DFT results

Calculations on SrCaBi2O6 (R3) (-2.25% biaxial strain in the (10-10) plane, other dimensions held) with r2SCAN yield a lowest optical phonon at the zone centre (negative if imaginary) of 94.17 cm⁻¹, a mean electronic relative permittivity of 4.603 and a long-wavelength refractive index (mean over directions) of 2.146.